Simulation summary

At the r2SCAN+rVV10 level, MgAs2O6 (space group P-31m) shows a shear modulus G of 95 GPa and a modulus of elasticity in tension of 236 GPa.